DFT results

- reaction Ru(CH3)Cp(CO)2* → RuCp(CO)2* + CH3* on Ru(0001): optB88-vdW//rev-vdW-DF2 (remark: this method puts whole depositions too far uphill) reaction energy (each species adsorbed separately) -1.12 eV
- fluorosilicate glass (SiOF) with 7% F (modelled as Si36F8O68), reaction Si-F + NH3 → Si-NH2 + HF of one molecule with one Si-F bond, at one 1.58 Å bond picked for a low product, with the attacked Si bonded to 1 F and 3 O, and the leaving F to 1 Si: r2SCAN on r2SCAN+rVV10 geometries (remark: the same calculation in r2SCAN+rVV10 missed its lab check on reaction energies; the glass is a bond-switching model) reaction energy (from the free gas and the empty glass, with the by-product removed to the gas, negative if favourable) 0.81 eV
- bond scission of adsorbed W(C₂H₅)F₃ that gives W(C₂H₅)F₂* and F* on tungsten (110): optB88-vdW//rev-vdW-DF2 (remark: this method puts whole depositions too far uphill) reaction energy (each species adsorbed separately) -0.15 eV
- pristine Cu(111), reaction [C4H10N]* + HfCp(NMe2)3 → NMe2* + [C4H10N]Hf(C5H5)(NMe2)2 (HfCp(NMe2)3 = (cyclopentadienyl)tris(dimethylamido)hafnium) at a full inhibitor layer of butylamine (bound by BuNH2 → C4H10N* + ½ H2; 6.1 per nm²), less one molecule per cell,, A = 1.48 nm² per cell: rev-vdW-DF2//r2SCAN+rVV10 (remark: not checked against measurements) reaction energy (from the separated reactants to the adsorbed products) -0.12 eV, reaction energy (from the separated reactants to the separated products) 0.74 eV